First-principles data

PtVSi (F-43m, #216)
functional: DFT (PBEsol)
net magnetic moment: 0.56 μB/atom

Hf10CoBi4Sb (I422)
functional: DFT (PBE)
net magnetic moment: 0.07 μB/atom